Compound & Symmetry & System & Functional & Remark & Result \\
\hline
Ge$_5$Si$_3$ & #25 & uniaxial strain ε = -0.75% along [100] & r2SCAN meta-GGA & - & calculated minimum direct band gap 0.792 eV \\
AuCuBr$_2$ & #156 & same cell size and shape as AuCuCl$_2$ & DFT (PBE) & - & mean nearest-neighbor separation 2.356 angstrom; mean distance between the Br site and its first-shell neighbors 2.381 angstrom \\
MgHf$_2$O$_5$ & #63 & external pressure of 2.5 GPa & DFT (PBEsol) & - & a 3.919 angstrom; length of lattice vector b 10.21 angstrom; cell length c 10.29 angstrom; theoretical density 7.441 g/cc; mean nearest-neighbor separation 2.001 angstrom; shortest O–neighbor distance in the first coordination shell 1.960 angstrom \\
L12 FeCu$_3$ & #221 & - & DFT-LDA & not the ground state & magnetization M 0.64 μB/atom \\
SiSSe & P3m1 & - & PET-OMat-S+D3(BJ) (machine-learned potential) & - & V/N 19.8 Å³/atom \\
lonsdaleite Ge & - & uniaxial strain ε = -0.75% along [11$\bar{2}$0] & DFT (PBE) & - & calculated band gap 0.00 eV \\
MoSTe & #160 & external pressure of 1 GPa & PBE+D3(BJ) & - & V/N 19.8 Å³/atom \\
Sc$_3$InN$_4$ & #166 & uniaxial strain ε = -4.5% along [0001] & DFT (PBEsol) & - & mean ε$_{trans}$ 1.014 % \\